Relaxed structures from a DFT study of interstitial N at the threading screw (c-type) dislocation in AlN (P63mc)

They can include metastable forms and reference structures, such as a clean host or a free molecule. Learned potentials proposed many of the starting structures, and made any amorphous part.

The defect in the dipole's cell (Al336N337, charge -3), relaxed in r2SCAN:
673
Lattice="17.0646 -18.8737 2.4891 20.2065 18.8737 -2.4891 0 0 9.9566" pbc="T T T"
N 26.647 11.686 -1.411
N 17.382 11.669 -1.309
N 15.848 14.327 -1.269
N 20.465 11.689 -1.189
N 23.557 11.695 -1.225
N 18.919 14.401 -1.068
Al 14.229 9.899 -1.016
N 22.016 14.401 -1.026
Al 26.67 9.876 -0.875
Al 15.8 7.227 -0.819
Al 25.114 7.187 -0.764
Al 17.351 9.885 -0.753
Al 15.791 12.548 -0.797
N 20.465 17.102 -0.758
Al 23.561 9.886 -0.688
Al 25.121 12.575 -0.664
Al 17.347 4.506 -0.559
Al 23.576 4.481 -0.554
Al 18.901 7.189 -0.646
Al 22.01 7.185 -0.629
Al 20.454 9.886 -0.645
Al 18.899 12.585 -0.6
Al 22.009 12.582 -0.556
Al 20.455 4.493 -0.48
Al 17.334 15.27 -0.46
Al 20.451 15.274 -0.355
N 34.398 1.825 -0.218
N 4.916 4.505 -0.095
Al 1.804 0.884 0.116
Al 4.9 0.882 0.11
N 31.258 1.884 0.132
N 7.98 4.614 0.106
Al 26.551 -0.961 0.17
Al 14.113 -0.917 0.199
Al 35.961 0.885 0.17
N 9.333 2.077 0.183
N 32.865 4.549 0.215
Al 7.942 0.928 0.265
Al 32.801 0.89 0.326
N 9.597 7.206 0.405
Al 15.768 -3.577 0.493
Al 25.085 -3.594 0.477
Al 6.454 3.597 0.494
N 11.158 9.895 0.541
N 11.069 -4.499 0.608
N 29.779 -4.539 0.632
Al 29.623 -1.46 0.575
N 11.156 4.505 0.595
Al 11.062 1.503 0.678
N 29.71 4.526 0.651
Al 12.666 -3.526 0.829
Al 7.979 6.353 0.813
N 12.708 7.206 0.763
Al 26.601 -6.345 0.873
Al 28.072 -3.78 0.851
Al 31.33 3.579 0.913
Al 9.447 3.775 0.893
N 28.182 7.203 0.864
N 14.26 9.903 0.885
N 31.447 -1.932 1.045
N 12.869 1.966 1.042
N 26.632 9.883 1.025
N 7.983 -4.486 1.068
N 28.122 1.823 1.083
N 26.582 4.523 1.058
N 14.277 4.556 1.099
N 15.814 7.212 1.081
N 25.069 7.202 1.131
N 17.364 9.897 1.144
N 15.818 12.601 1.093
Al 11.133 -6.287 1.185
N 9.564 -1.74 1.238
Al 11.118 6.312 1.171
N 23.539 9.9 1.211
N 25.096 12.597 1.238
Al 9.573 -8.994 1.319
Al 29.736 -6.277 1.276
N 17.339 4.475 1.341
N 23.529 4.479 1.349
Al 29.775 6.279 1.276
N 18.898 7.182 1.253
N 21.989 7.186 1.272
Al 12.673 9.011 1.319
N 20.452 9.893 1.255
N 18.916 12.603 1.299
N 22.004 12.601 1.343
N 4.909 -4.476 1.363
N 20.434 4.474 1.421
N 17.381 15.311 1.43
Al 9.568 -3.622 1.524
N 6.438 -1.776 1.545
N 25.059 1.776 1.504
Al 28.175 3.63 1.496
Al 28.221 8.976 1.463
Al 14.221 11.712 1.483
N 20.466 15.301 1.542
Al 8.018 -6.304 1.559
Al 31.316 -3.616 1.636
N 15.762 1.751 1.577
N 21.974 1.77 1.646
Al 12.702 3.687 1.562
Al 26.651 6.298 1.614
Al 14.234 6.351 1.578
Al 15.784 9.016 1.628
N 3.362 -1.772 1.693
N 34.397 -1.76 1.705
N 18.87 1.77 1.657
Al 25.103 8.982 1.714
Al 26.655 11.647 1.672
Al 17.333 6.3 1.813
Al 23.553 6.287 1.841
Al 18.893 8.989 1.806
Al 22.001 8.986 1.835
Al 17.34 11.695 1.765
Al 15.758 14.419 1.766
Al 6.472 -3.612 1.931
Al 15.77 3.61 1.914
Al 25.111 3.596 1.911
Al 20.445 6.29 1.905
Al 20.448 11.685 1.888
Al 23.556 11.681 1.853
N 26.475 -0.961 2.017
N 17.289 -0.928 1.983
N 20.398 -0.924 1.957
N 23.479 -0.937 1.961
N 1.805 0.923 2.017
N 4.906 0.929 2.015
Al 29.424 0.928 1.96
Al 18.89 14.383 2.017
Al 3.36 -3.603 2.098
N 14.088 -0.973 2.119
N 7.949 0.941 2.129
Al 26.582 0.864 2.132
N 35.959 0.931 2.064
Al 18.883 3.601 2.065
Al 21.998 3.595 2.062
Al 22.007 14.376 2.052
N 18.863 -3.611 2.249
Al 7.886 -0.885 2.24
N 29.338 -0.784 2.18
Al 10.675 -0.714 2.208
N 32.777 0.941 2.243
Al 14.133 0.95 2.188
N 18.874 -14.374 2.349
N 21.974 -3.62 2.252
Al 32.687 -0.984 2.337
Al 17.314 0.913 2.329
Al 20.433 0.909 2.345
Al 23.543 0.902 2.303
Al 20.458 17.073 2.31
N 15.758 -14.366 2.446
N 20.424 -6.299 2.43
N 15.749 -3.615 2.388
N 25.09 -3.639 2.384
Al 1.8 -0.911 2.405
Al 4.897 -0.913 2.357
Al 35.944 -0.91 2.413
N 10.973 1.002 2.438
N 6.474 3.619 2.4
N 17.32 -11.684 2.525
N 20.426 -11.681 2.493
N 18.873 -8.989 2.522
N 17.317 -6.296 2.491
N 23.537 -6.315 2.516
N 23.52 -11.652 2.61
N 15.772 -8.993 2.638
N 21.977 -8.984 2.551
N 14.214 -11.658 2.701
N 25.096 -9.005 2.728
N 14.21 -6.334 2.695
N 12.638 -3.678 2.734
N 28.216 -3.734 2.675
Al 15.738 -1.765 2.726
Al 18.861 -1.78 2.652
Al 21.96 -1.784 2.65
Al 25.03 -1.79 2.749
Al 3.35 1.779 2.696
N 8.023 6.322 2.713
N 26.645 -6.334 2.765
Al 6.434 1.785 2.79
Al 34.378 1.751 2.833
N 9.552 3.695 2.752
N 31.343 3.757 2.79
Al 17.317 -15.296 2.899
Al 20.42 -15.296 2.873
N 12.647 -8.984 2.891
Al 20.429 -4.478 2.899
Al 28.088 -1.82 2.948
Al 18.875 -12.598 3.045
N 11.082 -11.666 2.996
Al 17.328 -4.476 2.963
Al 23.537 -4.487 2.971
Al 4.904 4.483 2.981
Al 14.209 -15.297 3.067
Al 15.773 -12.597 3.148
Al 21.969 -12.587 3.089
Al 20.426 -9.887 3.111
Al 18.882 -7.183 3.069
Al 21.977 -7.177 3.089
N 11.087 -6.299 3.086
Al 9.494 1.851 3.058
N 11.158 6.277 3.072
Al 17.334 -9.898 3.151
Al 23.514 -9.869 3.222
N 9.535 -8.983 3.218
Al 15.793 -7.202 3.197
N 29.792 -6.255 3.179
Al 14.244 -4.536 3.179
Al 26.647 -4.49 3.248
Al 7.975 4.523 3.237
N 29.734 6.301 3.172
N 12.713 8.969 3.219
Al 14.233 -9.886 3.333
Al 25.077 -7.192 3.263
Al 12.727 -1.956 3.321
Al 32.911 4.556 3.282
Al 12.677 -12.574 3.389
N 9.428 -3.724 3.392
Al 31.383 2.005 3.363
N 28.015 3.784 3.373
N 28.192 8.994 3.362
N 14.275 11.67 3.379
Al 26.637 -9.866 3.472
Al 12.681 -7.202 3.483
N 7.96 -6.327 3.46
N 12.67 3.527 3.46
N 14.249 6.273 3.473
N 26.59 6.354 3.515
Al 9.565 7.197 3.475
N 15.811 8.975 3.527
Al 11.122 -9.898 3.627
Al 28.196 -7.158 3.572
N 31.353 -3.446 3.563
N 29.625 1.638 3.576
N 25.077 9.005 3.613
Al 11.128 9.895 3.619
N 26.64 11.672 3.573
N 15.898 14.332 3.648
Al 11.104 -4.516 3.675
Al 29.737 -4.402 3.747
Al 29.738 4.448 3.711
Al 11.074 4.502 3.692
N 17.345 6.269 3.712
N 23.526 6.283 3.744
N 18.912 8.969 3.705
N 21.998 8.984 3.737
N 17.391 11.659 3.66
Al 9.569 -7.213 3.843
N 6.436 -3.576 3.841
N 10.965 -1.367 3.806
N 15.782 3.564 3.805
N 25.047 3.583 3.821
N 20.441 6.272 3.804
N 20.467 11.687 3.789
N 23.555 11.701 3.753
Al 12.664 7.198 3.853
Al 28.215 7.186 3.932
N 18.939 14.39 3.918
N 3.35 -3.573 3.997
N 26.545 0.866 3.992
N 18.877 3.574 3.963
N 21.968 3.575 3.961
Al 14.227 9.894 3.965
N 22.028 14.401 3.953
N 7.91 -0.867 4.085
N 14.124 0.868 4.103
Al 27.955 2.055 4.14
Al 26.664 9.87 4.107
Al 7.972 -4.598 4.184
Al 9.292 -2.056 4.215
N 17.301 0.879 4.222
N 20.412 0.881 4.245
N 23.498 0.877 4.203
Al 14.199 4.494 4.154
Al 26.588 4.592 4.199
Al 15.776 7.196 4.158
Al 25.085 7.219 4.219
Al 17.347 9.875 4.22
Al 15.813 12.553 4.154
N 20.528 17.105 4.211
N 1.815 -0.877 4.301
N 4.892 -0.877 4.255
N 35.996 -0.863 4.298
N 32.863 -0.847 4.275
Al 12.47 1.775 4.269
Al 18.888 7.185 4.329
Al 20.449 9.884 4.332
Al 23.552 9.896 4.291
Al 25.122 12.578 4.314
Al 4.906 -4.506 4.441
Al 17.314 4.496 4.416
Al 23.537 4.495 4.429
Al 21.995 7.19 4.35
Al 18.903 12.578 4.379
Al 22.01 12.584 4.422
N 18.872 -1.812 4.55
N 21.958 -1.817 4.549
Al 20.434 4.495 4.498
Al 17.361 15.28 4.502
N 15.798 -1.822 4.62
N 25.025 -1.822 4.644
N 3.385 1.809 4.596
Al 15.709 1.807 4.598
Al 25.087 1.789 4.616
Al 20.469 15.276 4.615
N 27.931 -2.129 4.712
Al 6.439 -1.811 4.682
Al 34.405 -1.789 4.724
N 6.521 1.807 4.691
Al 18.863 1.809 4.727
Al 21.981 1.806 4.726
N 34.443 1.826 4.732
N 17.321 -15.263 4.798
N 20.43 -15.265 4.773
N 20.429 -4.504 4.799
Al 3.355 -1.809 4.776
Al 31.26 -1.611 4.832
N 18.879 -12.58 4.946
N 17.326 -4.506 4.862
N 23.543 -4.519 4.87
N 9.701 1.854 4.916
N 4.939 4.495 4.883
N 14.208 -15.259 4.964
N 15.767 -12.573 5.049
N 21.984 -12.576 4.99
N 20.433 -9.888 5.012
N 18.88 -7.196 4.969
N 21.986 -7.196 4.99
Al 20.428 -0.882 5.038
N 17.33 -9.895 5.051
N 23.535 -9.889 5.121
N 15.79 -7.222 5.096
N 14.266 -4.612 5.075
N 26.643 -4.612 5.134
Al 26.677 -0.973 5.113
Al 17.343 -0.879 5.056
Al 23.513 -0.877 5.056
Al 1.818 0.884 5.094
Al 4.935 0.879 5.098
Al 35.983 0.884 5.147
N 8.056 4.51 5.127
Al 17.303 -17.097 5.21
N 14.218 -9.865 5.231
N 25.09 -7.237 5.159
N 12.915 -2.074 5.153
Al 14.306 -0.923 5.228
Al 8.129 0.92 5.193
N 31.521 2.075 5.202
N 32.904 4.617 5.18
N 12.67 -12.511 5.281
Al 18.89 -3.577 5.328
Al 21.993 -3.58 5.327
Al 32.896 0.914 5.331
Al 18.871 -14.399 5.427
N 26.668 -9.895 5.371
N 12.652 -7.201 5.385
N 29.98 -0.528 5.431
N 9.607 7.186 5.373
Al 15.769 -14.402 5.524
N 11.093 -9.882 5.526
N 28.242 -7.215 5.47
Al 20.436 -6.276 5.509
Al 15.793 -3.593 5.454
Al 25.107 -3.587 5.45
Al 6.477 3.578 5.488
N 11.153 9.865 5.518
Al 17.332 -11.699 5.604
Al 20.424 -11.69 5.571
Al 18.884 -8.986 5.6
Al 21.976 -8.977 5.631
Al 17.343 -6.284 5.565
Al 23.539 -6.282 5.597
N 11.093 -4.502 5.573
Al 29.802 1.227 5.576
N 11.177 4.5 5.585
N 29.722 4.523 5.619
Al 23.51 -11.674 5.697
Al 15.799 -8.999 5.719
N 9.541 -7.197 5.743
N 29.847 -4.485 5.652
Al 11.19 -1.495 5.654
N 12.704 7.186 5.75
Al 14.242 -11.667 5.779
Al 25.076 -8.997 5.808
Al 14.27 -6.348 5.788
Al 26.628 -6.328 5.84
Al 28.155 -3.57 5.792
Al 9.58 3.53 5.812
Al 8.017 6.293 5.784
N 28.18 7.216 5.833
Al 12.802 -3.77 5.864
Al 31.396 3.722 5.945
N 14.262 9.874 5.863
Al 12.678 -8.998 5.969
N 9.383 -1.961 6.026
N 28.019 1.929 5.962
N 14.266 4.487 6.036
N 26.643 9.904 6.006
Al 11.118 -11.692 6.079
N 7.974 -4.551 6.088
N 26.601 4.549 6.096
N 15.81 7.186 6.054
N 25.072 7.215 6.118
N 17.377 9.86 6.119
N 15.865 12.509 6.055
Al 11.132 -6.305 6.15
Al 29.743 -6.261 6.242
N 12.687 1.744 6.204
Al 11.114 6.288 6.161
Al 29.771 6.291 6.228
N 18.904 7.172 6.23
N 20.458 9.888 6.234
N 23.544 9.906 6.191
N 25.108 12.608 6.214
Al 9.574 -9 6.295
N 4.913 -4.47 6.341
N 17.341 4.476 6.319
N 23.533 4.473 6.329
N 21.993 7.184 6.252
Al 12.674 8.991 6.298
N 18.926 12.588 6.282
N 22.013 12.602 6.322
N 20.44 4.471 6.399
Al 28.226 8.988 6.44
Al 14.232 11.679 6.448
N 17.384 15.289 6.414
Al 9.55 -3.681 6.546
N 25.101 1.738 6.516
N 15.812 1.777 6.502
Al 12.681 3.626 6.494
Al 28.206 3.63 6.529
Al 14.23 6.305 6.533
N 20.481 15.3 6.516
Al 8.015 -6.345 6.561
N 34.604 -1.768 6.618
N 6.494 -1.746 6.578
N 18.888 1.772 6.629
N 21.991 1.767 6.628
Al 26.657 6.324 6.609
Al 15.786 8.992 6.601
Al 26.678 11.681 6.65
Al 31.407 -3.681 6.68
N 31.76 -1.891 6.712
N 3.395 -1.768 6.677
Al 25.11 8.997 6.696
Al 17.367 11.644 6.747
Al 17.336 6.296 6.792
Al 23.56 6.285 6.821
Al 18.904 8.974 6.785
Al 22.008 8.984 6.814
Al 23.568 11.688 6.831
Al 15.849 14.258 6.792
Al 6.482 -3.607 6.91
N 20.43 -0.924 6.938
Al 15.778 3.613 6.892
Al 25.122 3.582 6.883
Al 20.451 6.286 6.884
Al 20.461 11.68 6.867
N 26.739 -1.006 7.037
N 17.336 -0.927 6.962
N 23.535 -0.932 6.952
N 1.835 0.927 6.995
N 4.952 0.931 6.993
Al 18.891 3.601 7.04
Al 22.006 3.593 7.044
Al 18.911 14.374 6.986
Al 22.022 14.377 7.03
N 17.335 -17.059 7.11
Al 3.371 -3.6 7.079
N 14.299 -0.936 7.092
Al 26.755 0.899 7.098
N 36.002 0.937 7.055
N 8.156 0.976 7.114
N 18.879 -3.611 7.228
N 21.987 -3.619 7.227
Al 8.123 -0.947 7.183
Al 30.338 -0.601 7.175
Al 11.567 0.731 7.177
Al 14.361 0.891 7.202
N 32.915 0.949 7.207
N 18.884 -14.376 7.328
N 25.104 -3.64 7.35
Al 4.945 -0.909 7.339
Al 17.354 0.914 7.303
Al 20.452 0.909 7.325
Al 23.572 0.904 7.294
Al 20.49 17.063 7.303
N 15.769 -14.363 7.424
N 20.431 -6.301 7.409
N 15.772 -3.617 7.36
N 11.282 -0.986 7.408
Al 1.844 -0.907 7.386
Al 33.145 -0.881 7.371
Al 36.057 -0.905 7.407
N 6.495 3.616 7.384
N 17.327 -11.682 7.504
N 20.436 -11.686 7.472
N 18.879 -8.991 7.501
N 21.986 -8.993 7.53
N 17.327 -6.299 7.467
N 23.543 -6.313 7.498
N 23.543 -11.686 7.593
N 15.779 -8.985 7.618
Al 18.892 -1.78 7.634
Al 21.995 -1.784 7.627
N 14.229 -11.636 7.678
N 25.097 -9.019 7.705
N 26.65 -6.369 7.729
N 14.225 -6.319 7.689
N 12.696 -3.689 7.723
N 28.22 -3.728 7.694
Al 15.812 -1.782 7.747
Al 25.124 -1.78 7.671
N 29.769 1.124 7.713
Al 3.38 1.783 7.671
Al 6.507 1.768 7.726
N 9.607 3.681 7.717
N 8.035 6.333 7.676
Al 34.43 1.791 7.839
N 31.336 3.726 7.822
Al 17.325 -15.296 7.876
Al 20.433 -15.298 7.85
N 12.65 -8.974 7.869
Al 17.342 -4.482 7.938
Al 20.44 -4.478 7.877
Al 23.545 -4.479 7.948
Al 14.216 -15.289 8.031
Al 18.881 -12.599 8.024
N 11.09 -11.652 7.981
Al 18.888 -7.185 8.047
Al 12.755 -1.844 8.023
Al 4.917 4.477 7.963
Al 15.779 -12.592 8.124
Al 21.979 -12.598 8.071
Al 17.338 -9.896 8.131
Al 20.431 -9.891 8.09
Al 21.983 -7.182 8.066
N 11.091 -6.272 8.052
N 29.775 -6.338 8.138
N 11.161 6.298 8.063
N 29.737 6.309 8.132
Al 23.523 -9.892 8.2
N 9.539 -8.964 8.197
Al 15.802 -7.197 8.184
Al 25.074 -7.208 8.237
Al 14.272 -4.519 8.206
Al 26.624 -4.541 8.168
Al 28.191 -1.957 8.193
Al 31.309 1.885 8.207
Al 8.002 4.538 8.166
N 12.712 8.981 8.198
Al 14.24 -9.871 8.314
Al 9.517 1.96 8.307
Al 32.914 4.532 8.284
N 28.195 8.991 8.34
Al 12.701 -12.535 8.374
Al 26.633 -9.891 8.448
N 9.58 -3.519 8.445
N 28.19 3.579 8.424
N 12.82 3.726 8.364
N 14.288 6.329 8.434
N 14.268 11.67 8.351
Al 12.684 -7.19 8.456
N 8 -6.268 8.457
N 31.443 -3.854 8.522
N 26.636 6.297 8.501
Al 9.566 7.201 8.46
N 15.821 8.993 8.502
Al 11.124 -9.884 8.606
Al 28.183 -7.202 8.553
N 25.092 8.989 8.592
Al 11.123 9.893 8.6
Al 11.176 -4.496 8.671
Al 29.753 -4.539 8.712
N 29.91 -1.401 8.717
Al 11.144 4.517 8.652
Al 29.786 4.504 8.715
N 17.359 6.278 8.694
N 23.543 6.272 8.719
N 18.916 8.973 8.686
N 22.004 8.981 8.715
Al 9.585 -7.192 8.834
N 6.466 -3.561 8.802
N 11.28 1.375 8.781
N 15.814 3.578 8.802
N 25.086 3.559 8.775
N 20.452 6.272 8.784
Al 12.679 7.213 8.82
N 18.901 3.574 8.94
N 21.993 3.571 8.942
Al 28.227 7.185 8.922
N 3.369 -3.572 8.978
N 26.707 0.838 9.008
N 14.337 0.872 9.049
Al 8.052 -4.489 9.142
Al 31.588 -2.057 9.126
N 8.128 -0.864 9.098
Al 28.427 1.735 9.083
Al 26.677 4.486 9.134
N 4.949 -0.875 9.232
N 33.03 -0.836 9.209
N 17.359 0.879 9.203
N 20.444 0.88 9.223
N 23.553 0.873 9.187
Al 12.956 2.06 9.186
Al 14.279 4.599 9.152
Al 9.787 -1.77 9.263
N 1.84 -0.879 9.284
N 36.03 -0.879 9.308
Al 4.936 -4.495 9.417
N 18.85 -1.81 9.533
N 21.952 -1.82 9.522
N 25.018 -1.853 9.558
Al 6.545 -1.804 9.598
N 15.719 -1.806 9.648
N 3.361 1.811 9.57
N 6.444 1.824 9.621
Al 15.814 1.813 9.638
Al 25.184 1.783 9.557
N 20.443 -15.262 9.75
Al 3.393 -1.808 9.749
Al 18.903 1.809 9.713
Al 22.02 1.801 9.703
N 17.332 -15.255 9.776
N 17.301 -4.497 9.841
N 20.418 -4.502 9.777
N 23.528 -4.519 9.849
Al 34.457 -1.808 9.773
N 14.22 -15.242 9.935
N 18.881 -12.575 9.924
N 18.87 -7.191 9.948
N 12.538 -1.852 9.882
N 15.77 -12.564 10.025
N 21.988 -12.58 9.97
N 17.323 -9.884 10.031
N 20.429 -9.887 9.99
N 21.978 -7.196 9.966
N 27.906 -2.138 10.011
Al 17.307 -0.877 10.045
Al 20.42 -0.884 10.015
Al 23.515 -0.891 10.017
N 23.531 -9.89 10.096
N 15.764 -7.192 10.081
N 25.076 -7.246 10.134
N 26.582 -4.65 10.06
N 14.186 -4.51 10.097
Al 17.334 -17.085 10.191
N 14.212 -9.863 10.212
N 12.669 -12.526 10.27
Al 18.875 -3.576 10.306
Al 21.981 -3.58 10.307
Al 18.881 -14.394 10.405
N 26.662 -9.896 10.35
N 12.638 -7.19 10.354
Al 15.778 -14.389 10.5
Al 20.427 -11.689 10.549
N 11.093 -9.875 10.504
N 28.221 -7.221 10.457
Al 17.331 -6.275 10.548
Al 20.429 -6.275 10.486
Al 17.331 -11.691 10.582
Al 18.88 -8.982 10.578
Al 21.973 -8.977 10.607
Al 23.529 -6.284 10.573
Al 23.515 -11.675 10.668
Al 15.788 -8.983 10.698
N 9.544 -7.188 10.73
Al 14.241 -11.668 10.761
Al 25.069 -9.002 10.786
Al 14.229 -6.292 10.76
Al 12.676 -8.986 10.947
Al 11.121 -11.684 11.053
N 17.319 -17.059 12.09
